Within PBEsol, BaYPt2 (P4/mmm) is found to have an average volume per atom of 23.4 Å3/atom. Within HSE06, GdGa3O6 (R3) (uniaxial strain ∥ [0001]: -2.4%) is found to have an average volume per atom of 10.6 Å3/atom. Within PET-MAD-S 1.6 (machine-learned potential), GaAlO2 (R-3m) (+2.4% uniaxial strain along [1-100]) is found to have an average volume per atom of 10.4 Å3/atom. ScInZr2O4 (Cmmm) was studied in rMS-RPBEl, where its average volume per atom equals 13.5 Å3/atom. LaNi3Cu2 (P6/mmm) was studied in r²SCAN+rVV10, where its average volume per atom equals 14.3 Å3/atom. ZnScSe2 (P4/mmm) was studied in PET-OMat-S (machine-learned potential), where its average volume per atom equals 20.7 Å3/atom. KS8 (I4/mmm) was studied in HISS, where its average volume per atom equals 31.0 Å3/atom. CaSn4 (I4/mmm) was studied in MS1, where its average volume per atom equals 30.2 Å3/atom.